With GGA-PBEsol, we obtain for PtIr₂Al₆ (space group Pmmm) (biaxially strained by -1% in the (001) plane) a cell volume per atom of 16.8 Å^3/atom.